OH-terminated α-cristobalite SiO$_2$(101) with 4.9 OH nm⁻² as single silanols, reaction O-SiH3* + H → O-SiH2* + H2 (hydrogen abstraction by a radical; following O-H* + SiH3(NiPr2) → O-SiH3* + HNiPr2; the grafted Si is bonded to one O of the surface), A$_{cell}$ = 1.63 nm² by r2SCAN+rVV10 => zero-point correction to the barrier height measured from the adsorbed reactants -0.01 eV, ZPE correction to the TS energy (relative to separated reactants) 0.02 eV, ZPE(separated products) − ZPE(separated reactants) 0.01 eV
clean (001) surface of silicon with 2×1 periodicity, reaction Si3H8(g) → SiH(SiH3)2* + H* (dissociative adsorption; SiH(SiH3)2 goes to the Ge atom and H to the Si atom) at neighbouring atoms of two dimers in one row (bare Si and bare Ge), in-plane supercell area 2.36 nm² by r2SCAN+rVV10 => ΔZPE‡ (transition state minus adsorbed state) -0.05 eV, ZPE correction to the transition state energy, referenced to the separated reactants -0.04 eV, ZPE correction to the adsorption energy of the unreacted adsorbed state 0.00 eV
Si(100)-(2×1), with one H on each dimer atom, reaction Si-H* + HfCl4 → Si-Cl* + HfHCl3 (ligand's swap with surface hydrogen), 1.18 nm² cell by r2SCAN+rVV10 => ΔZPE‡ (transition state minus adsorbed state) -0.02 eV, ZPE correction to the transition state energy, referenced to the separated reactants -0.01 eV, ZPE correction to the adsorption energy of the unreacted adsorbed state 0.01 eV, change in zero-point energy from the separated reactants to the separated products -0.03 eV